{"formula": "TiMgSiO5", "sg": "P1", "xc": "r2SCAN meta-GGA", "mean Bader charge (Mg) [e]": 1.78, "mean Bader charge (Ti) [e]": 2.40, "mean Bader charge (Si) [e]": 3.31, "mean Bader charge (O) [e]": -1.50}
{"formula": "ScAuSrS3", "sg": "Pnma", "xc": "r2SCAN meta-GGA", "mean Bader charge (Sr) [e]": 1.55, "mean Bader charge (Au) [e]": -0.04, "mean Bader charge (Sc) [e]": 1.87, "mean Bader charge (S) [e]": -1.12}
{"formula": "U2MgRb2S6", "sg": "C2/m", "xc": "r2SCAN+rVV10", "mean Bader charge (Rb) [e]": 0.82, "mean Bader charge (Mg) [e]": 1.71, "mean Bader charge (U) [e]": 2.10, "mean Bader charge (S) [e]": -1.26}
{"formula": "Mg2MnAl3", "sg": "Cmcm", "xc": "r2SCAN meta-GGA", "mean Bader charge (Mg) [e]": 1.54, "mean Bader charge (Mn) [e]": -1.21, "mean Bader charge (Al) [e]": -0.63}
{"formula": "RuNi2U", "sg": "P4/mmm", "xc": "r2SCAN meta-GGA", "mean Bader charge (U) [e]": 1.15, "mean Bader charge (Ni) [e]": -0.30, "mean Bader charge (Ru) [e]": -0.54}
{"formula": "V2TaCsO8", "sg": "P21/m", "xc": "r2SCAN meta-GGA", "mean Bader charge (Cs) [e]": 0.92, "mean Bader charge (Ta) [e]": 3.10, "mean Bader charge (V) [e]": 2.28, "mean Bader charge (O) [e]": -1.07}
{"formula": "IO2F", "sg": "P212121", "xc": "r2SCAN+rVV10", "mean Bader charge (I) [e]": 2.87, "mean Bader charge (O) [e]": -1.10, "mean Bader charge (F) [e]": -0.67}
{"formula": "Cr2P3", "sg": "C2/m", "xc": "r2SCAN meta-GGA", "mean Bader charge (Cr) [e]": 0.99, "mean Bader charge (P) [e]": -0.66}
{"formula": "NaBr·H2O", "sg": "Pmma", "xc": "r2SCAN+rVV10", "mean Bader charge (Na) [e]": 0.88, "mean Bader charge (O) [e]": -1.26, "mean Bader charge (H) [e]": 0.60, "mean Bader charge (Br) [e]": -0.81}
{"formula": "SnCu2Sr2", "sg": "Immm", "xc": "r2SCAN meta-GGA", "mean Bader charge (Sr) [e]": 1.29, "mean Bader charge (Cu) [e]": -0.67, "mean Bader charge (Sn) [e]": -1.23}
{"formula": "CuTe2Cl", "sg": "P21/c", "xc": "r2SCAN+rVV10", "mean Bader charge (Cu) [e]": 0.45, "mean Bader charge (Te) [e]": 0.11, "mean Bader charge (Cl) [e]": -0.66}
{"formula": "RhAgTlF6", "sg": "P312", "xc": "r2SCAN meta-GGA", "mean Bader charge (Tl) [e]": 0.97, "mean Bader charge (Ag) [e]": 0.89, "mean Bader charge (Rh) [e]": 1.94, "mean Bader charge (F) [e]": -0.63}
{"formula": "Tm5Pd2In4", "sg": "Pbam", "xc": "r2SCAN meta-GGA", "mean Bader charge (Tm) [e]": 1.45, "mean Bader charge (Pd) [e]": -1.60, "mean Bader charge (In) [e]": -1.01}
{"formula": "GaZr4Ge", "sg": "I422", "xc": "r2SCAN meta-GGA", "mean Bader charge (Zr) [e]": 0.79, "mean Bader charge (Ga) [e]": -1.45, "mean Bader charge (Ge) [e]": -1.70}
{"formula": "HfZr14Nb", "sg": "Amm2", "xc": "r2SCAN meta-GGA", "mean Bader charge (Hf) [e]": -0.21, "mean Bader charge (Zr) [e]": 0.12, "mean Bader charge (Nb) [e]": -1.44}
{"formula": "Pt3SrSb2", "sg": "C2/m", "xc": "r2SCAN meta-GGA", "mean Bader charge (Sr) [e]": 1.45, "mean Bader charge (Pt) [e]": -0.79, "mean Bader charge (Sb) [e]": 0.46}
{"formula": "CrCoS2", "sg": "P-4m2", "xc": "r2SCAN+rVV10", "mean Bader charge (Co) [e]": 0.55, "mean Bader charge (Cr) [e]": 1.16, "mean Bader charge (S) [e]": -0.85}
{"formula": "L10 ZnPt", "xc": "r2SCAN meta-GGA", "mean Bader charge (Pt) [e]": -0.67, "mean Bader charge (Zn) [e]": 0.67}
{"formula": "Ni3MnSe8", "sg": "R-3m", "xc": "r2SCAN+rVV10", "mean Bader charge (Ni) [e]": 0.51, "mean Bader charge (Mn) [e]": 1.12, "mean Bader charge (Se) [e]": -0.33}
{"formula": "Co5Sr2B4", "sg": "Fmmm", "xc": "r2SCAN meta-GGA", "mean Bader charge (Sr) [e]": 1.30, "mean Bader charge (Co) [e]": -0.12, "mean Bader charge (B) [e]": -0.50}
{"formula": "TiAg4", "sg": "I4/m", "xc": "r2SCAN meta-GGA", "mean Bader charge (Ti) [e]": 1.36, "mean Bader charge (Ag) [e]": -0.34}
{"formula": "RbCdScCl6", "sg": "P-31c", "xc": "r2SCAN+rVV10", "mean Bader charge (Rb) [e]": 0.89, "mean Bader charge (Cd) [e]": 1.24, "mean Bader charge (Sc) [e]": 2.03, "mean Bader charge (Cl) [e]": -0.69}
{"formula": "NiMg2P", "sg": "Amm2", "xc": "r2SCAN meta-GGA", "mean Bader charge (Mg) [e]": 1.58, "mean Bader charge (Ni) [e]": -1.44, "mean Bader charge (P) [e]": -1.72}
{"formula": "Ir2MnTi", "sg": "P4/mmm", "xc": "r2SCAN meta-GGA", "mean Bader charge (Ti) [e]": 1.59, "mean Bader charge (Mn) [e]": 0.84, "mean Bader charge (Ir) [e]": -1.22}
{"formula": "Pt12Y3Sb", "sg": "P4/mmm", "xc": "r2SCAN meta-GGA", "mean Bader charge (Y) [e]": 1.81, "mean Bader charge (Pt) [e]": -0.54, "mean Bader charge (Sb) [e]": 1.06}
{"formula": "Bi3Zn3Zr10", "sg": "P-62m", "xc": "r2SCAN meta-GGA", "mean Bader charge (Zr) [e]": 0.94, "mean Bader charge (Zn) [e]": -1.48, "mean Bader charge (Bi) [e]": -1.67}
{"formula": "rock-salt CsF", "xc": "r2SCAN meta-GGA", "mean Bader charge (Cs) [e]": 0.89, "mean Bader charge (F) [e]": -0.89}
{"formula": "SnCl2·2H2O", "sg": "P21/c", "xc": "r2SCAN+rVV10", "mean Bader charge (Sn) [e]": 1.34, "mean Bader charge (O) [e]": -1.26, "mean Bader charge (H) [e]": 0.64, "mean Bader charge (Cl) [e]": -0.69}
{"formula": "Fe4MnNb", "sg": "F-43m", "xc": "r2SCAN meta-GGA", "mean Bader charge (Nb) [e]": 0.99, "mean Bader charge (Mn) [e]": 0.38, "mean Bader charge (Fe) [e]": -0.34}
{"formula": "La2Ir4CuGe3", "sg": "P-4m2", "xc": "r2SCAN meta-GGA", "mean Bader charge (La) [e]": 1.65, "mean Bader charge (Ir) [e]": -1.05, "mean Bader charge (Cu) [e]": 0.10, "mean Bader charge (Ge) [e]": 0.26}
{"formula": "InScLa2", "sg": "P21/m", "xc": "r2SCAN meta-GGA", "mean Bader charge (La) [e]": 0.57, "mean Bader charge (Sc) [e]": 0.75, "mean Bader charge (In) [e]": -1.90}
{"formula": "HfURb2O6", "sg": "Fm-3m", "xc": "r2SCAN meta-GGA", "mean Bader charge (Rb) [e]": 0.83, "mean Bader charge (U) [e]": 2.99, "mean Bader charge (Hf) [e]": 2.72, "mean Bader charge (O) [e]": -1.23}